| Crystal | Space group | Functional | Density of states at the Fermi level with spin-orbit coupling [per eV per atom] |
|---|---|---|---|
| Mg12In3Sn | P4/mmm | r2SCAN meta-GGA | 0.38 |